When tetragonal Cu3CoSc4 [#123] is calculated with MACE-MPA-0 (machine-learned potential), the elastic constant C44 is 42.79 GPa, the Poisson's ratio (Hill average) is 0.287, the longitudinal speed of sound in a polycrystal is 5.199 km/s, the transverse speed of sound in a polycrystal is 2.840 km/s and the elastic Debye temperature is 368.4 K. When rhombohedral CdGe2 [#166] is calculated with PET-OMat-S (machine-learned potential), the elastic constant C44 is 6.08 GPa, the Poisson's ratio (Hill average) is 0.364, the longitudinal speed of sound in a polycrystal is 3.181 km/s, the transverse speed of sound in a polycrystal is 1.472 km/s and the elastic Debye temperature is 172.6 K. We ran SevenNet-0 (machine-learned potential) on hexagonal In3Cu2Ti3 [#189] and found that its elastic constant C44 is 23.34 GPa, its Poisson's ratio (Hill average) is 0.400, its longitudinal speed of sound in a polycrystal is 4.122 km/s, its transverse speed of sound in a polycrystal is 1.681 km/s and its elastic Debye temperature is 217.2 K. When hexagonal CuCsSe [#194] is calculated with PET-OMAD-S (machine-learned potential), the elastic constant C44 is 21.71 GPa, the Poisson's ratio (Hill average) is 0.229, the longitudinal speed of sound in a polycrystal is 3.654 km/s, the transverse speed of sound in a polycrystal is 2.166 km/s and the elastic Debye temperature is 237.5 K. When tetragonal GaNi2W [#123] is calculated with MACE-MPA-0 (machine-learned potential), the elastic constant C44 is 124.9 GPa, the Poisson's ratio (Hill average) is 0.340, the longitudinal speed of sound in a polycrystal is 5.176 km/s, the transverse speed of sound in a polycrystal is 2.546 km/s and the elastic Debye temperature is 364.3 K. We ran PET-OMat-S (machine-learned potential) on rhombohedral Al2SbBi [#166] and found that its elastic constant C44 is 29.87 GPa, its Poisson's ratio (Hill average) is 0.365, its longitudinal speed of sound in a polycrystal is 3.489 km/s, its transverse speed of sound in a polycrystal is 1.608 km/s and its elastic Debye temperature is 184.5 K. When trigonal Ge3SeTe2 [#156] is calculated with PET-OMAD-S (machine-learned potential), the elastic constant C44 is 35.62 GPa, the Poisson's ratio (Hill average) is 0.244, the longitudinal speed of sound in a polycrystal is 3.482 km/s, the transverse speed of sound in a polycrystal is 2.026 km/s and the elastic Debye temperature is 229.8 K. We ran GFN1-xTB (tight binding) on MgIr8 [I4/mmm] and found that its elastic constant C44 is 38.92 GPa, its Poisson's ratio (Hill average) is 0.359, its longitudinal speed of sound in a polycrystal is 3.274 km/s, its transverse speed of sound in a polycrystal is 1.535 km/s and its elastic Debye temperature is 206.3 K. We ran PET-OMat-S (machine-learned potential) on hexagonal Co2ZrSb [#194] and found that its elastic constant C44 is 64.57 GPa, its Poisson's ratio (Hill average) is 0.321, its longitudinal speed of sound in a polycrystal is 5.290 km/s, its transverse speed of sound in a polycrystal is 2.717 km/s and its elastic Debye temperature is 361.1 K. When W2Mo2S5Te3 [P3m1] is calculated with PET-OMat-S+D3(BJ) (machine-learned potential), the elastic constant C44 is 22.94 GPa and the Poisson's ratio (Hill average) is 0.225. When Ga7AlP4Bi4 [R3m] is calculated with SevenNet-l3i5 (machine-learned potential), the elastic constant C44 is 20.28 GPa, the Poisson's ratio (Hill average) is 0.324, the longitudinal speed of sound in a polycrystal is 3.658 km/s, the transverse speed of sound in a polycrystal is 1.865 km/s and the elastic Debye temperature is 209.3 K. When gamma''-FeN is calculated with r2SCAN meta-GGA, the elastic constant C44 is 124.0 GPa, the Poisson's ratio (Hill average) is 0.362, the longitudinal speed of sound in a polycrystal is 8.186 km/s, the transverse speed of sound in a polycrystal is 3.808 km/s and the elastic Debye temperature is 606.8 K.